Computed values

According to optB88-vdW//rev-vdW-DF2, the reaction Ru(Me-amd)2(CO)2* + H* → Ru(Me-amd)(CO)2* + HMe-amd* on Ru(0001) precovered with 10.1 H per nm² (1.59 nm² cell, HMe-amd: N,N'-dimethylacetamidine, Me-amd: N,N'-dimethylacetamidinate) (remark: the same calculation in rev-vdW-DF2 missed its lab check on clean surfaces' barriers; the search may have missed a lower arrangement of the layer; the clean surface's value is doubtful; the barrier may be too low, as DFT didn't follow the whole path; DFT didn't follow the whole path; the clean surface's cell may differ in width) has a ΔEa,app (covered − clean), with gas-phase reference states of 0.72 eV.
According to r2SCAN+rVV10//rev-vdW-DF2, the reaction Mo(C6H6)2* + O* → Mo(cyclo[CCHCHCHCHCH])(C6H6)* + OH* on Mo(110) precovered with 9.1 O per nm² (1.75 nm² cell) (remark: the same calculation in rev-vdW-DF2 missed its lab check on clean surfaces' barriers; the barrier may be far too high, as the path may not begin at the reactant's lowest pose; the clean surface's cell may differ in width) has a ΔEa,app (covered − clean), with gas-phase reference states of 1.35 eV.
At the RPBE//rev-vdW-DF2 level, the reaction NH3* → NH2* + H* on Ir(111) precovered with 1.9 (MeCp) per nm² (1.61 nm² cell) (remark: the clean surface's cell may differ in width) shows a ΔEa,app (covered − clean), with gas-phase reference states of 0.26 eV.
At the rev-vdW-DF2 level, the reaction of adsorbed H2 with adsorbed Cl to give adsorbed HCl and adsorbed H on Rh(111) pre-covered with 7.0 Cl atoms per nm² (1.01 nm² cell) (remark: this method missed its lab check on clean surfaces' barriers; it binds differently on the clean surface; the clean surface's value is doubtful) shows a ΔEa,app (covered − clean), with gas-phase reference states of 0.81 eV.